Computed values

We ran ωB97M-V//ωB97X-D3(BJ) on the reaction GaClBr₂(g) + e⁻ → GaBr₂(g) + Cl⁻(g) (remark: not checked against measurements) and found that its thermodynamic threshold (T = 0 K) is 0.45 eV.
When electron-impact cracking of Te(SH)₂ gas to Te(SH)⁺ + SH + 2e⁻ is calculated with ωB97M-V//ωB97X-D3(BJ) (remark: not checked against measurements; a ground state's spin is unsure), the thermodynamic threshold (T = 0 K) is 10.69 eV.
When the reaction MoO₂(NH₂)₂(g) + e⁻ → MoO(NH₂)₂(g) + O⁻(g) is calculated with PBE0-D3(BJ)//ωB97X-D3(BJ) (remark: not checked against measurements; a ground state's spin is unsure), the thermodynamic threshold (T = 0 K) is 5.31 eV.
We ran B2GP-PLYP-D3(BJ)//ωB97X-D3(BJ) on electron-impact cracking of LaO(OH) gas to LaO⁺ + OH + 2e⁻ (remark: not checked against measurements) and found that its thermodynamic threshold (T = 0 K) is 9.97 eV.